DFT results

r²SCAN+rVV10 gives one Sr atom on free-standing monolayer 1T-HfS2 with two S vacancies, one in each face and as close as they can be (where it lands, in a periodic sheet of 46 atoms) (remark: the spin state depends on the k-mesh) a highest filled level relative to the vacuum (on the atom's side) of -3.90 eV and a lowest empty level relative to the vacuum (on the atom's side) of -3.80 eV.

r²SCAN+rVV10 gives Cd single atom on defective free-standing 1H-WSe₂ monolayer with a four-atom vacancy (1 W + 3 neighbouring Se) cut from the upper side (at the site where it settles coming from above, 77 atoms per repeat unit of the sheet) a highest filled level relative to the vacuum (on the atom's side) of -5.16 eV and a lowest empty level relative to the vacuum (on the atom's side) of -4.53 eV.

r²SCAN+rVV10 gives single Ta atom on free-standing monolayer 1H-MoTe₂ with one Te of the top layer substituted by O (at the site where it settles coming from above, 63 atoms per repeat unit of the sheet) a highest filled level relative to the vacuum (on the atom's side) of -4.80 eV and a lowest empty level relative to the vacuum (on the atom's side) of -4.44 eV.

HSE06+rVV10 on r²SCAN+rVV10 geometries predicts that single Ca atom on suspended h-BN monolayer containing one Stone-Wales (5-7-7-5) defect (at the site where it settles coming from above, 72 atoms per repeat unit of the sheet) (remark: the atom heals the defect) has a highest filled level relative to the vacuum (on the atom's side) of -3.47 eV and a lowest empty level relative to the vacuum (on the atom's side) of -2.25 eV.

r²SCAN+rVV10 gives one Hf adatom on free-standing monolayer h-BN with a tetravacancy (one N and its three neighbours removed) with O substituted at all 6 rim sites (as-landed position, N_sheet = 68 with PBC) a highest filled level relative to the vacuum (on the atom's side) of -2.67 eV and a lowest empty level relative to the vacuum (on the atom's side) of -1.30 eV.

r²SCAN+rVV10 predicts that lone magnesium adatom on suspended monolayer 1H-MoTe₂ with a molybdenum monovacancy (as-landed position, N_sheet = 62 with PBC) (remark: the spin state depends on the k-mesh) has a highest filled level relative to the vacuum (on the atom's side) of -5.03 eV and a lowest empty level relative to the vacuum (on the atom's side) of -4.90 eV.

HSE06+rVV10 on r²SCAN+rVV10 geometries gives Sc single atom + V_Se(top) + V_Se(bottom), nearest pair, in free-standing 1T-HfSe₂ monolayer (as-landed position, N_sheet = 46 with PBC) (remark: the spin state depends on the k-mesh) a highest filled level relative to the vacuum (on the atom's side) of -4.49 eV and a lowest empty level relative to the vacuum (on the atom's side) of -4.23 eV.

r²SCAN+rVV10 gives Cs single atom on defective free-standing 1H-MoSe₂ monolayer with a four-atom vacancy (1 Mo + 3 neighbouring Se) cut from the upper side (at the site where it settles coming from above, 77 atoms per repeat unit of the sheet) a highest filled level relative to the vacuum (on the atom's side) of -4.36 eV and a lowest empty level relative to the vacuum (on the atom's side) of -3.85 eV.

r²SCAN+rVV10 gives Cs single atom on defective free-standing 1H-WS₂ monolayer with a four-atom vacancy (1 W + 3 neighbouring S) cut from the upper side (at the site where it settles coming from above, 77 atoms per repeat unit of the sheet) a highest filled level relative to the vacuum (on the atom's side) of -4.33 eV and a lowest empty level relative to the vacuum (on the atom's side) of -3.99 eV.